* barium titanium oxide (BaTiO₃) [P2₁/m, No. 11], Cs at the Ba position, 1 in 6: r2SCAN+D3(BJ)-ATM net magnetic moment of the simulation cell (spin only) 1 Bohr magnetons, largest atomic spin magnetic moment 0.466 Bohr magnetons
* lithium silver thallium chloride (Li₂AgTlCl₆) [R3, No. 146], Ge at the Tl position, 1 in 4: TASK net magnetic moment of the simulation cell (spin only) 1 Bohr magnetons, largest atomic spin magnetic moment 0.265 Bohr magnetons
* CePd2Al3 [P6/mmm], Si substituting for Al, 11.1% Si: DFT-PBEsol (remark: doubtful) net magnetic moment of the simulation cell (spin only) 1.112 Bohr magnetons
* chalcopyrite-type SnZnSb₂, vanadium at the Sn position, 1 in 8: DFT-r2SCAN (remark: doubtful: the moment doesn't fit the electron count, so bands are partly filled on this k-mesh) net magnetic moment of the simulation cell (spin only) 1.75 Bohr magnetons, largest atomic spin magnetic moment 2.169 Bohr magnetons
* strontium tin oxide (Sr₂SnO₄) [Cmce, No. 64], In at the Sn position, 1 in 4: AM05 net magnetic moment of the simulation cell (spin only) 1 Bohr magnetons, largest atomic spin magnetic moment 0.151 Bohr magnetons
* La₂C₂N₄O [C2/c, No. 15], P at the O position, 1 in 6: vdW-DF-C09 net magnetic moment of the simulation cell (spin only) 1 Bohr magnetons, largest atomic spin magnetic moment 0.490 Bohr magnetons
* indium bismuth telluride (InBiTe) [Pnma, No. 62], Sb at the Te position, 12.5% Sb: r2SCAN+D4 (remark: doubtful) net magnetic moment of the simulation cell (spin only) 0.333 Bohr magnetons, largest atomic spin magnetic moment 0.069 Bohr magnetons
* molybdenum bismuth fluoride (MoBiF₆) [R-3, No. 148], Pb at the Bi position, 1 in 4: r2SCAN+rVV10 net magnetic moment of the simulation cell (spin only) 11 Bohr magnetons, largest atomic spin magnetic moment 1.965 Bohr magnetons
* beta-Y2Si2O7 [C2/m], Ag substituting for Y, 16.7% Ag: r2SCAN+D3(BJ)-ATM net magnetic moment of the simulation cell (spin only) 2 Bohr magnetons, largest atomic spin magnetic moment 0.812 Bohr magnetons
* rhombohedral double perovskite TaBiBa₂O₆, Co at the Bi position, 1 in 4: r2SCAN+rVV10 (remark: doubtful: the moment doesn't fit the electron count, so bands are partly filled on this k-mesh) net magnetic moment of the simulation cell (spin only) 3.407 Bohr magnetons, largest atomic spin magnetic moment 2.770 Bohr magnetons
* HfNbMn2 [P4/mmm], Zr substituting for Nb, 1 in 8: DFT-PBEsol (remark: doubtful) net magnetic moment of the simulation cell (spin only) 3.675 Bohr magnetons
* double perovskite WCoCa₂O₆, neutral W vacancy, 40-atom cell: BEEF-vdW net magnetic moment of the simulation cell (spin only) 13.94 Bohr magnetons, largest atomic spin magnetic moment 2.838 Bohr magnetons
* ordered AlP₀.₂₅As₀.₇₅ [Pmn2₁, No. 31], Ti at the Al position (site 3 of 4), 1 in 16: r2SCAN+D3(BJ)-ATM net magnetic moment of the simulation cell (spin only) 1 Bohr magnetons, largest atomic spin magnetic moment 0.827 Bohr magnetons
* gadolinium niobium oxide (GdNbO₄) [C2/c, No. 15], Te at the Nb position, 1 in 4: DFT-PBEsol (remark: doubtful) net magnetic moment of the simulation cell (spin only) 29 Bohr magnetons
* Ca3V2O8 [C2/m], Sn substituting for V, 1 in 8: r2SCAN+D3(BJ) net magnetic moment of the simulation cell (spin only) 1 Bohr magnetons, largest atomic spin magnetic moment 0.762 Bohr magnetons
* wolframite-type TaScO₄, Li at the Sc position, 1 in 4: DD-r2SCANH (remark: doubtful: the run may have ended in a false, metastable or unconverged electronic or spin state) net magnetic moment of the simulation cell (spin only) 2 Bohr magnetons